amorphous InGaZnO$_{4}$ (a-InGaZnO$_{4}$), O atom (bonded to 2 In and 2 Ga at 1.84 to 2.33 Å), quenched structure 6, no defects
functional: r²SCAN
remark: such values missed their lab check; a learned potential made the glass
¹⁷O C_Q: -3.47 MHz
quadrupole asymmetry parameter η: 0.81